Computed values

Fe5GeSi2(111) surface (space group Cmcm) by r2SCAN => work function 4.5 eV
Sc2Co3Ga(01-15) surface (space group R-3m) by r2SCAN => work function 3.8 eV
SrCu(0001) surface (space group P63/mmc) by r2SCAN => work function 2.7 eV
Pa3O(101) surface (space group Immm) by r2SCAN => work function 3.3 eV
LaZr2N3 (space group P-3m1), (01-12) surface by r2SCAN => work function 1.8 eV
ZrAs2 (space group P4/nmm), (111) surface by r2SCAN => work function 4.5 eV
BaLa4Si3(102) surface (space group I4/mcm) by r2SCAN => work function 2.8 eV
BaMgPt(001) surface (space group P4/nmm) by r2SCAN => work function 2.2 eV
Ti2CuAuSi2(112) surface (space group Immm) by r2SCAN => work function 4.8 eV
CaAu2Ge2(103) surface (space group I4/mmm) by r2SCAN => work function 4.2 eV
Ba2O (space group Ibam), (110) surface by r²SCAN+rVV10 => work function 2.4 eV
BaLa2Sn2Se (space group Pmmn), (001) surface by r²SCAN+rVV10 => work function 2.0 eV
TiCoGa4Al(113) surface (space group P4/mmm), nonmagnetic calculation by r²SCAN+rVV10 => work function 4.5 eV
Th2RhCu2(010) surface (space group Cmcm) by PBEsol => work function 3.1 eV
Th3Ni3Sb4(110) surface (space group I-43d), nonmagnetic calculation by r2SCAN => work function 4.2 eV
Sc3GeS2(105) surface (space group Immm) by r2SCAN => work function 3.2 eV
FeCo2B(122) surface (space group Pnma) by r2SCAN => work function 4.7 eV
MnFeCo(12-2) surface (space group P21/m) by r2SCAN => work function 3.7 eV
CoZnB(010) surface (space group Cmcm) by r2SCAN => work function 4.2 eV
BaAcCu4 (space group C2/m), (113) surface by r2SCAN => work function 2.7 eV
Ca2La3Ge3(10-12) surface (space group P63/mcm) by PBEsol => work function 3.1 eV
Ta2WAu2 (space group I4/mmm), (110) surface by r²SCAN+rVV10 => work function 5.0 eV
Zr3Ta2N4(21-30) surface (space group P63/mmc) by r2SCAN => work function 3.2 eV
TaV2C2 (space group R-3m), (01-15) surface by r2SCAN => work function 4.1 eV